Computed values

crystal & space group & system & functional & remark & average DOS within approximately ±0.2 eV of the Fermi level [states/eV per atom] \\
\hline
SnC (11-20) surface & R-3m & t_film = 5.3 Å & DFT (LDA) & doubtful: this method may have relaxed the cell to another structure than the given one & 0.396 \\
Nb2HfCN2 & I4mm & - & v2-sregTM & - & 0.297 \\